First-principles data

compound	space group	case	method	remark	result
GeHf2O8Zr	#8	-	PBEsol	doubtful	direction-averaged hole mass m_h (harmonic mean) 5.021 m0
Bi2Br2ClI3	-	sheet	MS2	doubtful	E_vac − E_CBM 4.04 eV